Calculated properties

Pd5Ag4 in I4/mmm, neutral Ag-on-Pd antisite (next to 6 Ag and 6 Pd), 27-atom cell by r2SCAN -> DOS near E_F (about ±0.4 eV) 0.556 states/eV per atom
Sr3CaRh8 in Cm by HSE06 (remark: doubtful: the average over energy may be far from the value at the Fermi level itself, and can even change the other way) -> DOS near E_F (about ±0.4 eV) 0.611 states/eV per atom
P2 Pt5 in C2/c, #15, Ni substituting for Pt (Ni(Pt)) (site 3 of 3), with 10% nickel by r2SCAN -> DOS near E_F (about ±0.4 eV) 0.430 states/eV per atom
Al1 Cu1 Mo2 Ru4 in R-3m, #166, neutral Mo vacancy defect (Vac(Mo)), cell size N_atoms = 32 by HSE12 -> DOS near E_F (about ±0.4 eV) 0.315 states/eV per atom
Ag13 Pd3 in Amm2, #38, Zn substituting for Ag (Zn(Ag)) (site 4 of 7), substituted fraction x = 1/26 by HSE06 -> DOS near E_F (about ±0.4 eV) 0.221 states/eV per atom
ordered Mg2.5Zn0.5In in C2/m, #12, Sn substituting for In (Sn(In)), substituted fraction x = 1/8 by PBEsol -> DOS near E_F (about ±0.4 eV) 0.377 states/eV per atom
Pt3 Te8 in R-3, #148, neutral Pt vacancy defect (Vac(Pt)), cell size N_atoms = 33 by PBEsol -> DOS near E_F (about ±0.4 eV) 0.494 states/eV per atom
Cu2 Ge1 S3 in Imm2, #44, Rh substituting for Ge (Rh(Ge)), substituted fraction x = 1/5 by HSEsol -> DOS near E_F (about ±0.4 eV) 0.132 states/eV per atom